Task: estimate the HSE06 on r2SCAN+rVV10 geometries result for wurtzite-structure AlN with 33.3% of its cation sites occupied by La ((0001) epitaxial film, -1% biaxial strain, alloy modeled by one Al₃₂La₁₆N₄₈ SQS) (remark: this method missed its lab check).
Answer: calculated band gap (counting any defect levels) 2.95 eV

Task: estimate the DFT (r2SCAN) result for Rh in Fm3̄m (uniaxial tension along [111] superimposed on a constant hydrostatic pressure of 8 GPa, other stress components relaxed, stress and strain relative to the hydrostatic state) (remark: run without spin, though a magnetic state lies lower at the highest stress; past the first instability in r2SCAN).
Answer: shortest Rh-Rh distance (among the unstrained crystal's neighbours, at the highest stress) 2.58 Å and longest Rh-Rh distance (among the unstrained crystal's neighbours, at the highest stress) 3.05 Å